Computed values

According to r²SCAN+rVV10, Ag4CoS3 (space group Pc) (no spin) has a density of 6.70 g/cm3, a cohesive energy Ec of 3.57 eV per atom and a density of states at the Fermi energy of 0.048 per eV per atom.
At the r²SCAN+rVV10 level, carbon tetrafluoride (space group C2/c, No. 15) shows a density of 2.47 g/cm3, an energy relative to competing phases of -1143 meV atom⁻¹ and a cohesive energy Ec of 4.25 eV per atom.